Computed values

crystal & symmetry & case & observed & theory & result \\
\hline
GeSe3 & P21/m & under biaxial strain of +1.6% in the (001) plane, other dimensions fixed & GeSe3 (amorphous): optical gap = 2.09 eV (film, PECVD, as-deposited, contains hydrogen, Tauc plot) & HSE06 & calculated electronic band gap 0.34 eV \\
Rb8SeSTe2 & P2/m & - & - & r²SCAN & ΔHf -1.21 eV/atom \\
YTaN2O & P4mm & - & - & HSE06 & average volume per atom 14.0 Å³/atom \\
C2N2S & Pbca & - & - & r2SCAN+D3(BJ) & distance from nitrogen to the furthest atom in its first coordination sphere 1.157 Å \\
KScTe2 (potassium scandium telluride) & R-3m & - & - & LDA & θD from the mean sound velocity 234.5 K \\
RuNiGe2Si2 & R-3m & - & - & HSE06 & calculated electronic band gap 0.00 eV \\
Ta-Mo-Os compound Ta2MoOs & Fm-3m & (111) plane strained biaxially by +3% & - & PBEsol & near-Fermi-level density of states (DOS, window half-width ≈ 0.2 eV) 0.268 states/eV per atom; mean Fermi velocity ⟨vF⟩ 4.567 10⁵ m/s; ΔE vs. the undeformed cell 39.13 meV atom⁻¹; mean biaxial stress (tension positive) 12.93 GPa \\
Ta3Ti3WIr5 & Cmm2 & - & - & r²SCAN & distance from tantalum to the furthest atom in its first coordination sphere 3.520 Å \\
Sr2CaLaNi8 & R3m & at 4 GPa & - & r²SCAN & calculated electronic band gap 0.00 eV \\
Cs4RbLiO2Se & P4/mmm & - & - & r²SCAN & ΔHf -1.28 eV/atom \\
LaPt3B & P4mm & - & - & HSE06 & bulk modulus B 177 GPa \\
Y2GdScS6 (yttrium gadolinium scandium sulfide) & C2/m & - & - & SevenNet-0 (machine-learned potential) & bulk modulus B 66 GPa \\